Computed values

Si-site vacancy near SiO2 on Si(001), model #3, depth 8.8 Å in Si (interface 2), site coordinated by 4 Si by DFT-HSE06 (remark: one site in one model; one charge is only metastable; this method missed its lab check) → transition level above valence band of Si (+2/+1) -0.19 eV, transition level below conduction band of Si (+2/+1) 1.32 eV, transition level above valence band of amorphous SiO2 (+2/+1) 3.97 eV, transition level below conduction band of amorphous SiO2 (+2/+1) 3.50 eV